Calculated properties

formula	system	functional	internuclear distance of the scissile Si–As bond to the leaving group [Å]
the intermediate in the aqueous oxidation of the Si-As bond of SiH2(OH)-AsH2 (a cluster model of arsenic-doped silicon) by H2O2 with NH3	3 further explicit waters, etchant at 1 mol/L, its parts already together, multistep oxidation; at this point: adduct	B3LYP-D4/C-PCM	2.534